Computed values

Formula & Symmetry & Case & Method & Remark & Result \\
\hline
(100)-oriented LaO2 surface & Immm & film thickness 11.1 Å & HSE12+SOC & doubtful: it includes the strain energy of another functional's geometry & γ_surf 1.20 J/m2 \\
melilite-type Sr2CoGe2O7 & - & cobalt-site copper, 1 out of 4 & PBEsol & - & calculated maximum gap around the Fermi energy 0.814 eV; calculated electronic gap between occupied and empty levels 0.000 eV \\
CaHfAg2Sb4 & P4mm & neutral antimony-site vacancy (next to 2 Ca, 2 Hf and 6 Sb), 32-atom supercell, referenced to the pure elements & PET-OMat-S (machine-learned potential) & - & energy of formation 0.42 eV \\
TiZrO & P3m1 & - & PBEsol & - & D(E) averaged from about 0.4 eV below to about 0.4 eV above EF 0.458 states/eV per atom; Voigt–Reuss–Hill shear modulus 90.19 GPa; E_Hill 231.8 GPa; C11 311.8 GPa; C12 89.96 GPa; C13 124.4 GPa \\
Ba3Sr3Ir3AlGa2 & Cm & - & PET-OMat-S (machine-learned potential) & - & bulk modulus B0 17 GPa \\
(001)-oriented V3WCr surface & C2/m & film thickness 11.7 Å & N12 & - & D(E) averaged from about 0.2 eV below to about 0.2 eV above EF 1.045 states/eV per atom \\
Sn3Ge4 & P1 & As substituting for Sn (site 2 of 6), 1 in 12 & r²SCAN & - & lattice parameter a 4.290 Å; lattice parameter b 9.582 Å; lattice parameter c 10.45 Å; ⟨dNN⟩ (dopant site, 4-fold coordination) 2.654 Å; relative change in volume per atom -0.590 % \\
La2BiS & R-3m & lanthanum-site strontium, 1 out of 14 & HSE06 & - & substitution energy 0.43 eV \\
AlB2As3 & P3m1 & neutral arsenic-on-aluminum antisite, 54-atom supercell, referenced to the pure elements & OFR2 & doubtful: it includes the strain energy of another functional's geometry & energy of formation 2.04 eV \\
Ca2RuIr3Si4 & P-4m2 & - & r²SCAN+SOC & - & D(E) averaged from about 0.4 eV below to about 0.4 eV above EF 0.428 states/eV per atom \\
LaBrI2 & Cmcm & 2D form, 1-layer & HSE12s & - & CBM depth below vacuum 3.42 eV \\
CsRb2K2LiBi2 & R-3m & - & AM05 & doubtful: it includes the strain energy of another functional's geometry & E_form -0.36 eV atom⁻¹ \\